Computed values

Formula  System  Functional  Remark  Solution energy (against a free Mo atom) [eV]
single Mo interstitial in H-free a-SiOC containing 9% C  defect charge +3, EF at mid-gap, mean over cells (lowest-energy site in each)  HSE06 on r²SCAN geometries  not checked against measurements; the glass is a bond-switching model  1.98